crystal & symmetry & theory & result \\
\hline
MgIn2N2 & R-3m & GW (G₀W₀@r2SCAN) & theoretical minimum direct band gap 1.05 eV; Z(VBM) 0.73; QP renormalization factor Z$_{CBM}$ 0.77; theoretical electronic band gap E$_g$ with SOC included 1.00 eV; theoretical lowest direct bandgap including spin-orbit interaction 1.06 eV \\
Rb$_4$BiF & Cmcm & r2SCAN+rVV10 & average Rb Bader charge 0.72 e; average Bi Bader charge -1.98 e; average F Bader charge -0.89 e \\
YCoBN & P4/nmm & DFT-r2SCAN & absorption cross section per unit volume of a small sphere in water from 400 to 700 nm 19 μm²/μm³; absorption cross section per unit volume of a small sphere in water from 700 to 1350 nm 6.4 μm²/μm³ \\
cubic Laves phase GdPt$_2$ & - & DFT-r2SCAN & stiffness coefficient c$_{11}$ 254 GPa; stiffness coefficient c$_{12}$ 135 GPa; stiffness coefficient c$_{44}$ 93.4 GPa \\